Zr (space group Fm-3m), (001) surface, 6.7 Å film by DFT (LDA) (remark: doubtful: it includes the strain energy of another functional's geometry) => surface energy γ 1.63 J/m2 [experimental value: Zr (α (hcp), P63/mmc): mean surface energy 1.9 J/m²]
Ag₂InGaSe₄ (space group I-4), (1 0 0) face, 15.0 Å thick layer by r2SCAN+rVV10 (remark: doubtful: it includes the strain energy of another functional's geometry) => surface energy γ 0.73 J/m2
KIn2Ga2 (space group I4/mmm), (100) surface, 9.2 Å film by DFT (r2SCAN) (remark: doubtful: it includes the strain energy of another functional's geometry) => surface energy γ 0.52 J/m2
RuO2 (space group P42/mnm), (100) surface, 11.2 Å film by SevenNet-l3i5 (machine-learned potential) => surface energy γ 1.41 J/m2
chalcopyrite CdGeAs2 (space group I-42d), (110) surface, 6.3 Å film by MACE-MPA-0 (machine-learned potential) => surface energy γ 0.46 J/m2
In₄GaSb₅ (space group I-4m2), (1 0 0) face, 4.6 Å thick layer by MACE-MPA-0 (machine-learned potential) => surface energy γ 0.34 J/m2
HfTiO₄ (space group P-42₁m), (1 0 0) face, 7.0 Å thick layer by CHGNet 0.3.0 (machine-learned potential) => surface energy γ 0.84 J/m2
CsCrS₂ (space group R-3m), (11-20) face, 3.7 Å thick layer by DFT-PBEsol => surface energy γ 0.23 J/m2
PtPdSi (space group I-4m2), (1 0 0) face, 10.1 Å thick layer by vdW-DF-cx (remark: doubtful: it includes the strain energy of another functional's geometry) => surface energy γ 1.68 J/m2
Pb₃Sn (space group P6₃/mmc), (0001) face, 14.1 Å thick layer by DFT (r2SCAN) (remark: doubtful: it includes the strain energy of another functional's geometry) => surface energy γ 0.35 J/m2
CdCaAsCl (space group P-6m2), (11-20) surface, 4.7 Å film by DFT-PBE => surface energy γ 0.15 J/m2
Mg₂SnSiN₄ (space group I-4), (1 0 0) face, 4.7 Å thick layer by DFT-PBE => surface energy γ 1.54 J/m2